DFT results

Crystal, Space group, Case, Method, Remark, Result
NH2NH on Ru(0001) with 5.9 preadsorbed Cl atoms per nm², -, 1.02 nm² cell, r2SCAN+rVV10//rev-vdW-DF2, the same calculation in rev-vdW-DF2 missed its lab check on clean surfaces, "formation energy referenced to gas-phase NH3 and H2 0.55 eV; change in adsorbate binding energy from the clean surface (positive = weakened, negative = strengthened) 0.50 eV"
Ta, P42/mnm, "H interstitial defect, under 1 bar of H2, if no compound forms", RPBE on rescaled r2SCAN geometries, "beyond the dilute limit, so only a formal value", base-10 logarithm of the solid solubility of hydrogen at 100 °C in atoms per matrix atom 1.2; base-10 logarithm of the solid solubility of hydrogen at 400 °C in atoms per matrix atom -1.1
Bi at the Σ11 (332)[1-10] symmetric tilt grain boundary in fcc Cu, -, one solute atom per 1.20 nm², r2SCAN, only its sign was checked against measurements, "Rice-Wang change in work of separation per solute atom, solute left in its as-cleaved position (negative if embrittling) -1.53 eV; work of separation with solute minus that without, per area (solute not moved to another surface site after cleavage) -0.20 J m-2"
SiH3Cl* on Si-terminated CoSi2(111) precovered by PF3* at 1.8 nm⁻², -, 1.12 nm² cell, r2SCAN+rVV10//rev-vdW-DF2, the same calculation in rev-vdW-DF2 missed its lab check on clean surfaces, "adsorption energy E_ads (negative = bound) -0.34 eV; change in adsorbate binding energy from the clean surface (positive = weakened, negative = strengthened) -0.05 eV"